DFT results

Calculations on an O vacancy with Mg in place of Hf beside it near the interface of amorphous HfO2 on amorphous In2O3 (in the amorphous In2O3, 0.6 Å away from interface 1) with TASK (remark: one site in one model; the glass itself may hold the carrier; a nearby site is lower; a lower state of another sort isn't counted; involves a charge at which the stack's own anions bond to each other; the same calculation in HSE06 missed its lab check) yield a transition level above valence band of amorphous In2O3 (+2/0) of 0.63 eV.